DFT results

| Formula | Method | Remark | Enthalpy of bond dissociation at 298 K [kJ/mol] |
|---|---|---|---|
| gas-phase reaction BiMe2(iBu) → BiMe2 + iBu | r2SCAN-D4//PBE0-D3(BJ) | not checked against measurements | 183.6 |
| gas-phase reaction SiH2(NMe2)2 → SiH(NMe2)2 + H | ωB97M(2)//PBE0-D3(BJ) | - | 388.3 |